r2SCAN predicts that orthorhombic TcP₄ (space group Pbca) has a formation energy of -0.49 eV per atom. r2SCAN gives orthorhombic MgRh₂Al₁₀ (space group Cmcm) a mean interband ε2 from 800 to 2500 nm of 54. r2SCAN predicts that orthorhombic FeRh₅Al₆ (space group Immm) has an elastic constant (C11) of 368 GPa, an elastic constant (C12) of 124 GPa, an elastic constant (C13) of 108 GPa, an elastic constant (C22) of 371 GPa, an elastic constant (C23) of 124 GPa and an elastic constant (C33) of 366 GPa. r2SCAN gives tetragonal Cu₅Au₂Zn (space group I4/mmm) a states at the Fermi level of 0.28 per eV per atom. r2SCAN gives tetragonal ScPt₂Cu (space group I4/mmm) a resistivity times mean free path along worst axis of 14.5 ×10⁻¹⁶ Ω m². r2SCAN gives K2LiCdF6 (space group Fm-3m) a field gradient Vzz (K) of 0.00 ×10²¹ V/m², a field gradient Vzz (Li) of 0.00 ×10²¹ V/m², a field gradient Vzz (Cd) of 0.00 ×10²¹ V/m², a field gradient Vzz (F) of 12.5 ×10²¹ V/m² and a field gradient's asymmetry (F) of 0.00. r²SCAN+rVV10 predicts that cubic Cs₄PbU₃S₁₂ (space group Im3̄m) has a mean electron effective mass of 5.30 electron masses. r2SCAN predicts that tetragonal SrPt₂Ge₂ (space group I4/mmm) has a mean Bader charge (Sr) of 1.44 e, a mean Bader charge (Pt) of -0.99 e and a mean Bader charge (Ge) of 0.27 e. r2SCAN predicts that Sr2AgSn (space group Fm-3m) has a states at the Fermi level per eV per atom of its element (Sr 4d) of 0.50, a states at the Fermi level per eV per atom of its element (Ag 4d) of 0.047, a states at the Fermi level per eV per atom of its element (Sn 5s) of 0.015 and a states at the Fermi level per eV per atom of its element (Sn 5p) of 1.04. r²SCAN + spin-orbit coupling predicts that orthorhombic YTaRh₂Sb₂ (space group Pmn2₁) has a valence spin splitting of 13 meV, a valence spin splitting coefficient α of 0.13 eV Å, a conduction spin splitting of 69 meV and a conduction spin splitting coefficient α of 0.59 eV Å. r²SCAN+rVV10 gives monoclinic AgP₃Se₆ (space group C2) an elastic constant (C44) of 8.4 GPa, an elastic constant (C55) of 5.3 GPa, an elastic constant (C66) of 15.2 GPa, an elastic constant (C15) of 1.5 GPa, an elastic constant (C25) of -2.5 GPa and an elastic constant (C35) of -0.2 GPa. r2SCAN predicts that Sc2ON (space group C2/c) has a volume of 11.2 Å³ per atom.